{"formula": "HfSnSe4", "case": "sheet, -1% uniaxial strain along a shortest lattice vector", "xc": "SevenNet-0 (machine-learned potential)", "elastic strain energy [meV atom⁻¹]": 0.540, "uniaxial stress as force per unit width (positive for tension) [N/m]": -0.412}